Simulation summary

According to r2SCAN+D3(BJ), monoclinic K2ThIBr5 (Cm, No. 8) (remark: doubtful) has a hole mass (harmonic mean over directions) of 3.713 m_e.
According to DFT-r2SCAN, trigonal SnTaAsO6 (P312, No. 149) has a hole mass (harmonic mean over directions) of 1.500 m_e.
According to vdW-DF-cx, LaSbO4 (Cmmm) has a hole mass (harmonic mean over directions) of 1.066 m_e.
According to r2SCAN+SOC, Al7P4As3 (R3) has a hole mass (harmonic mean over directions) of 0.336 m_e.
At the BEEF-vdW level, orthorhombic Rb2Ag2TiSe4 (C222, No. 21) shows a hole mass (harmonic mean over directions) of 0.787 m_e, a shear modulus (Hill average) of 10.09 GPa, a Young's modulus (Hill average) of 25.93 GPa, a Poisson's ratio (Hill average) of 0.285, a longitudinal speed of sound in a polycrystal of 2.740 km/s and a transverse speed of sound in a polycrystal of 1.502 km/s.
At the HISS level, monoclinic Sr4ZnCdBi4 (Cm, No. 8) shows a hole mass (harmonic mean over directions) of 0.197 m_e and an energy of mixing from Sr2CdBi2 and Sr2ZnBi2 in the Cmc21 structure of 2.364 meV/atom.
At the mBEEF level, rhombohedral ScAl2CNO (R-3m, No. 166) shows a hole mass (harmonic mean over directions) of 0.438 m_e.
At the DFT-PBEsol level, rhombohedral Ag2TlBiCl6 (R3, No. 146) (remark: doubtful) shows a hole mass (harmonic mean over directions) of 1.156 m_e.
At the DFT-PBEsol level, monoclinic NaC2Se2 (C2/m, No. 12) shows a hole mass (harmonic mean over directions) of 0.341 m_e.
At the r2SCAN+D3(BJ)-ATM level, InGaAs2O8 (C2) (remark: doubtful) shows a hole mass (harmonic mean over directions) of 4.582 m_e.
At the DFT-r2SCAN level, orthorhombic Rb2TaNbO6 (Imm2, No. 44) (remark: doubtful) shows a hole mass (harmonic mean over directions) of 1.671 m_e.
At the rVV10 level, W2Mo2Te3S3Se2 (Pm) (remark: doubtful: it relaxed to a cell whose proportions differ from the given one's by over 8%) shows a hole mass (harmonic mean over directions) of 1.140 m_e, a shear modulus (Hill average) of 26.90 GPa, a Young's modulus (Hill average) of 67.77 GPa, a highest zone-centre vibration of the computed cell of 377.7 cm⁻¹, an energy of mixing from WMoS3Se and WMoTe3Se in the R3m structure of -2.742 meV/atom and a Poisson's ratio (Hill average) of 0.260.